compound & system & method & remark & b(¹⁸³W) (hyperfine tensor with A∥ = a + 2b) [MHz] \\
\hline
m-hafnia & W-H pair (W$_{\mathrm{Hf}}$–H$_{\mathrm{i}}$), charge +1, spin 1, about C1 symmetry, nucleus: W with 7 O at 2.01 to 2.19 Å, part of the defect and with the most spin & DD-PBE0 on HSE06 geometries & transition-metal guests' couplings missed their lab check; the orbital term is left out, and may be large; the isotropic part lacks core polarization & 10.7 \\